Calculated properties

optB88-vdW gives the (010) facet of orthorhombic SrO3 (space group Aea2, orthorhombic) (slab thickness = 12.9 Å) (remark: doubtful: it includes the strain energy of another functional's geometry) a specific surface energy of 0.7 J m-2.
r²SCAN predicts that a substitutional Ce atom in W (1 out of 32) has a N(E) within ~0.4 eV of E_F of 0.452 states/eV per atom.
r²SCAN predicts that a neutral Ti vacancy (site 2 of 2) in trigonal Cr3HfTi2N6 (space group P3m1, trigonal) (48-atom supercell, referenced to the pure elements) has a defect formation enthalpy ΔH_f of 3.1 eV.
BEEF-vdW gives tetragonal NaBH4 (space group P4_2/nmc, tetragonal) a volume per atom of 9 Å^3/atom.
r²SCAN+D3(BJ)-ATM gives the (100) surface of Sr2Pt4Si3 (space group I-4m2) (8.3 Å film) a vacuum work function of 3.8 eV.
r²SCAN predicts that the (001) surface of Pt2AuZn6 (space group C2/m) (15.7 Å film) has a vacuum work function of 4.0 eV.
HSE12s predicts that rhombohedral ZrNb3C3 (space group R3m, rhombohedral) has a N(E) within ~0.4 eV of E_F of 0.461 states/eV per atom.
MS-PBEl gives the (11-20) facet of rhombohedral Ba3As (space group R-3m, rhombohedral) (slab thickness = 6.9 Å) a N(E) within ~0.2 eV of E_F of 0.885 states/eV per atom.
r²SCAN+SOC gives Ti replacing vanadium (site 1 of 2) in orthorhombic TaV3Mo4 (space group Pmmm, orthorhombic) (1 out of 12) a N(E) within ~0.4 eV of E_F of 0.868 states/eV per atom.
r²SCAN+D3(BJ) predicts that Hg substituting for Sc (site 2 of 4) in Sr3Sc4O9 (space group R3) (1 in 8) has a substitution energy of 10.1 eV.
BLYP gives Mg2Sn2GeO8 (space group C2) (remark: doubtful: it includes the strain energy of another functional's geometry) a Mg2Ge3O8–Mg2Sn3O8 mixing energy (C2/m endmembers as reference) of 17.20 meV atom⁻¹.
r²SCAN predicts that cubic TiFeIrGa (space group F-43m, cubic) has a length of lattice vector a of 5.956 Å, a D_calc of 11.50 g cm⁻³, a ⟨d_NN⟩ of 2.579 Å and a minimum distance between any two atoms of 2.579 Å.
rev-vdW-DF2 gives the (10-10) surface of TaMoSi (space group P-62m) (11.9 Å film) a N(E) within ~0.2 eV of E_F of 0.557 states/eV per atom.
rev-vdW-DF2 predicts that a 2D slab of orthorhombic ordered Sn0.625Ge0.375O (space group Pmm2, orthorhombic) (1L) has an enthalpy of formation of -1.3 eV per atom.
GGA-PBEsol gives the (10-11) facet of hexagonal Pt2B (space group P6_3/mmc, hexagonal) (slab thickness = 7.3 Å) (remark: doubtful) a N(E) within ~0.2 eV of E_F of 0.361 states/eV per atom.
r²SCAN gives a neutral Ca vacancy (12-fold site) in Ca3Cu2Mn2As4 (space group P-3m1) (33-atom cell, from the pure elements) a defect formation enthalpy ΔH_f of 3.8 eV.
r²SCAN gives the neutral Sn self-interstitial in cubic K2TaSnO6 (space group Fm-3m, cubic) (calculated in a cell of 30 atoms) a N(E) within ~0.4 eV of E_F of 0.088 states/eV per atom.
r²SCAN+SOC gives the (101) facet of tetragonal HfTi2Al4 (space group I4/mmm, tetragonal) (slab thickness = 12.4 Å) a calculated E_gap of 0.0 eV.
GGA-PBEsol predicts that the (11-20) facet of rhombohedral NaScS2 (space group R-3m, rhombohedral) (slab thickness = 7.4 Å) has a specific surface energy of 0.8 J m-2.
PET-OMat-S (machine-learned potential) predicts that In replacing Sc in NaCl-type ScS (1 out of 27) has a substitution energy of 3.5 eV.
GGA-PBEsol gives Ce replacing Y in fergusonite YTaO4 (space group C2/c, monoclinic) (1 out of 4) (remark: doubtful) a substitution energy of 1.1 eV.
N12-SX gives Pt3Al (space group Pm-3m) a N(E) within ~0.4 eV of E_F of 0.405 states/eV per atom.
GGA-PBEsol predicts that Ta replacing Zr in orthorhombic Zr2TiIr2In3 (space group Amm2, orthorhombic) (1 out of 6) (remark: doubtful) has a substitution energy of 1.2 eV.
GGA-PBEsol gives a neutral In antisite on the P site (next to 1 Ga and 3 In) in orthorhombic In7GaP4As4 (space group Pmm2, orthorhombic) (32-atom supercell, referenced to the pure elements) (remark: doubtful) a defect formation enthalpy ΔH_f of 2.0 eV.